First-principles data

[PBEsol on HSE06 geometries] wurtzite aluminum nitride [#186], substitutional sodium impurity at the aluminum site (Na_Al), charge +2, spin 1, about C3v symmetry, nucleus: Al with 4 N at 1.86 to 1.92 Å, 1.92 Å from the atom with the most spin, mean of 3 alike (remark: the ground state is unsure; may be spin-contaminated; the isotropic part lacks core polarization): ²⁷Al isotropic hyperfine coupling constant = -10.1 MHz, ²⁷Al dipolar hyperfine coupling b (A_∥ = a_iso + 2b) = 0.39 MHz
[PBEsol on HSE06 geometries] α-alumina [#167], magnesium–magnesium defect pair (Mg_Al–Mg_Al), charge -1, spin 1/2, about C1 symmetry, nucleus: Al with 6 O at 1.83 to 2.01 Å, 1.83 Å from the atom with the most spin (remark: the isotropic part lacks core polarization): ²⁷Al isotropic hyperfine coupling constant = -17.8 MHz, ²⁷Al dipolar hyperfine coupling b (A_∥ = a_iso + 2b) = 0.59 MHz